Σ17 (530)[001] symmetric tilt grain boundary in bcc Nb
functional: LAK + Landauer transport
remark: the same calculation in r2SCAN missed its lab check
resistance-area product: 0.569 fΩ m²
average electron reflection coefficient: 51.5 %
area-normalised Landauer conductance, G/A: 0.9044 ×10¹⁵ S/m²